First-principles data

- H absorbed interstitially just under the (110) surface of Mo, 10.7 H/nm² adlayer (6 per cell), weakest-bound atom placed in its most stable position 2.15 to 4.3 Å beneath the surface, all others adsorbed: rev-vdW-DF2 (remark: this method missed its lab check on pure metals) energy relative to H on the surface 1.24 eV
- subsurface interstitial H under the Ir(111) surface, the most weakly bound atom of an adsorbed layer of 15.5 H atoms/nm² (9 per cell), with the others left on the surface, most stable site 2.15 to 4.3 Å deep: RPBE on rescaled rev-vdW-DF2 geometries (remark: the same calculation in rev-vdW-DF2 missed its lab check on pure metals) energy relative to H on the surface 1.25 eV